Simulation summary

Within PBEsol, In5Ga3Se8 [C2, No. 5] is found to have an E_form of -0.40 eV atom⁻¹. Zr3SiGe2O12 [P2] was studied in MACE-MPA-0 (machine-learned potential), where its E_form equals -2.70 eV atom⁻¹. Within PBE, CoCuSi2 [Pmn2_1, No. 31] (remark: doubtful: it includes the strain energy of another functional's geometry) is found to have an E_form of -0.19 eV atom⁻¹. CdPb3SeTe3 [P4/mmm, No. 123] was studied in PBEsol, where its E_form equals -0.34 eV atom⁻¹. Cd4SSeTe2 [Pmm2, No. 25] was studied in PET-MAD-S 1.6 (machine-learned potential), where its E_form equals -0.53 eV atom⁻¹. Within PBE+D3(BJ), diphosphorus triselenide (P2Se3) [Pnma, No. 62] is found to have an E_form of 0.02 eV atom⁻¹. Within PBEsol, PdSiAs [F-43m, No. 216] is found to have an E_form of -0.17 eV atom⁻¹. Within PBEsol, Al5P3As2 [I-4m2] is found to have an E_form of -0.51 eV atom⁻¹. BaSrZr2O6 [Pmm2, No. 25] was studied in LDA, where its E_form equals -3.86 eV atom⁻¹. In4ClBr3 [Cmmm, No. 65] was studied in PET-MAD-S 1.6 (machine-learned potential), where its E_form equals -0.84 eV atom⁻¹. BiSb3SeTe5 [Imm2] was studied in PBEsol, where its E_form equals -0.02 eV atom⁻¹. Within r2SCAN+D3(BJ), Sn7Si [P3m1] (remark: doubtful: it includes the strain energy of another functional's geometry) is found to have an E_form of 0.08 eV atom⁻¹.